Simulation summary

BaCa3O4 in Pm-3m by DFT-LDA (remark: doubtful: the cell and its end members may not have kept one structure) -> energy of mixing ΔE$_{mix}$ (reference states: BaO and CaO, both in space group Fm$\bar{3}$m) 191.3 meV atom⁻¹